DFT results

Q: What does r2SCAN+rVV10 give for Rb2CaSnO4 [Pbcm]?
A: The calculated band gap is 3.32 eV.

Q: What does r²SCAN give for Hf₃Au₂N₂ (hafnium gold nitride) [P3m1, No. 156]?
A: The calculated band gap is 0.00 eV.